Computed values

* Yb2O2(CN2) (P-3m1): r²SCAN density 7.50 g/cm³, energy above competing phases -44 meV/atom, cohesive energy 5.93 eV/atom
* C2N4TeS (P21): r²SCAN+D4 density 3.03 g/cm³, energy above competing phases 473 meV/atom